Calculated properties

Ti₂GeO₆ (space group C222) by PBEsol (remark: doubtful) → mean electron mass 1.58 electron masses
titanium trisulfide, two-dimensional crystal by PBEsol (remark: doubtful: the gap is so narrow that the bands may be inverted) → mean electron mass 0.54 electron masses
Pb₆S₅Se (space group C2/m) by PBE → mean electron mass 0.16 electron masses
CsRbNa₂H₄O₄ (space group Cm) by PBE+D4 → mean electron mass 0.51 electron masses
Sn₂GeSiC₂N₈ (space group Pm) by LDA → mean electron mass 0.45 electron masses
Mg3Sb2 (space group Pn-3m) by PBEsol → mean electron mass 0.22 electron masses
CdMg₃Zn₂Se₆ (space group P3m1) by r2SCAN+D4 → mean electron mass 0.16 electron masses
NaCuCl₂ (space group P3m1) by PBE → mean electron mass 0.33 electron masses
SnPt₂S₆ (space group C2/m) by rev-vdW-DF2 (remark: doubtful) → mean electron mass 0.49 electron masses
Ge₃Si₃N₈ (space group Imm2) by PBEsol → mean electron mass 0.37 electron masses
r-boron nitride (space group R3m), two-dimensional crystal, 1 layer by non-SCC DFTB+LJ (tight binding) → mean electron mass 0.54 electron masses
Cd2SnSiO6 (space group R3) by PBE → mean electron mass 0.19 electron masses